Simulation summary

AuCu3-type YSn3 [Pm-3m]; r2SCAN; density: 7.12 g/cm³; energy above competing phases: 80 meV/atom; cohesive energy: 3.85 eV/atom; states at Fermi level: 0.60 per eV per atom